Q: What does RPBE//r²SCAN+rVV10 give for the reaction Al* + 3 F* + 3 HCOOH(g) → Al vacancy + Al(HCOO)3(g) + 3 HF(g) at a top Al atom (originally bonded to 5 F) on alpha-AlF3 (01-12), 5-fold coordinated site (1.92 nm^2 surface supercell) (remark: r2SCAN+rVV10 missed its lab check on which materials etch)?
A: The net reaction energy per atom removed is 3.61 eV.